Computed values

Pb₂FeNbO₆ (P4/mmm, No. 123) was studied in r2SCAN, where its DOS within ~0.2 eV of E_F equals 0.117 states/eV per atom, its spin polarization P close to the Fermi level equals -61.93 % and its maximum local spin moment equals 4.073 Bohr magnetons. When PbFe0.5Nb0.5O3 (alloy, rhombohedral perovskite, R3) is measured, the ordered moment is 2.55 μB (polycrystal, for Fe, 4.2 K, neutron diffraction).
Within PBEsol, a two-dimensional crystal of NbWS₄ (+0.8% biaxial strain in its plane) is found to have a work function Φ of 6.07 eV.
Within PBEsol, NaSbS₂ (R3̄m, No. 166) (remark: doubtful) is found to have a reciprocal of the direction-averaged inverse hole effective mass of 0.698 m_e.
Sr₃Zr₂S₄Te₃ (I4mm, No. 107) (on the lattice of Ba3Zr2S4Te3) was studied in PBE, where its DOS within ~0.4 eV of E_F equals 0.203 states/eV per atom.
Within SevenNet-l3i5 (machine-learned potential), Sn3Ge3N8 (P-6) (-3% biaxial strain in the (0001) plane, other dimensions held) is found to have a strain-induced change in total energy of 20.59 meV atom⁻¹ and a mean in-plane stress (negative in compression) of -7.337 GPa.
LaFe₃Si₂ (P6/mmm, No. 191) (-1.2% biaxial strain in the (0001) plane) was studied in PBE, where its lattice parameter a equals 5.240 Å, its c lattice constant equals 3.738 Å, its volumetric mass density equals 6.774 g/cc, its mean nearest-neighbour distance equals 2.508 Å, its minimum first-shell distance around La equals 3.026 Å and its maximum first-shell bond length around lanthanum equals 3.218 Å.
Within r²SCAN+D3(BJ), GaBNAs (P-6m2) (at 2 GPa) is found to have a mean atomic volume of 16.1 Å³/atom.
A two-dimensional crystal of InTe (+1% biaxial strain in its plane) was studied in PBE, where its mean nearest-neighbour distance equals 2.859 Å, its z_max − z_min of the atomic positions equals 5.557 Å, its minimum first-shell distance around Te equals 2.894 Å and its maximum first-shell bond length around tellurium equals 2.894 Å.